[LAK on r²SCAN geometries] InGaZnO4 with an amorphous structure, Ga atom (bonded to 4 O; 3.61 Å from the defect) at an O vacancy holding one H (charge -1; as H on metal; the missing O was bonded to 3 In and 1 Ga; nearest metals In at 1.6 Å, In at 1.8 Å, In at 2.2 Å, Zn at 3.5 Å and Ga at 3.6 Å) (remark: such values missed their lab check; a learned potential made the glass; metals trap two of the electrons, and in HSE06 such forms are almost never as stable as charge +1): quadrupole coupling C_Q of ⁷¹Ga = -12.1 MHz